Computed values

DFT (r2SCAN) gives a Ga atom (bonded to 4 O; 2.49 Å from the defect) at interstitial H (charge +1; as a hydroxyl; nearest metals Ga at 2.5 Å, Ga at 2.5 Å, Zn at 2.6 Å, In at 2.7 Å and In at 2.7 Å) in amorphous oxide with a metal composition of In:Ga:Zn = 2:1:2 (remark: not checked against measurements; a learned potential made the glass; includes a lasting rearrangement of the glass; without the cell's charged background, about 0.2 eV higher per unit of positive charge; with the core hole its sign may differ) an initial-state Ga 1s core-level shift (CLS) from the mean Ga binding energy in the defect-free film of 0.16 eV and a Ga 1s binding energy shift in the initial-state approximation, relative to the same atom without the defect of -0.30 eV.